DFT results

Calculations on the (010) facet of Ga3BN4 (No. 8) with DFT (r2SCAN) yield an ionization energy of 5.63 eV.
With DFT (PBEsol), we obtain for TiTaW2C4 (No. 166) a bulk modulus of 350 GPa.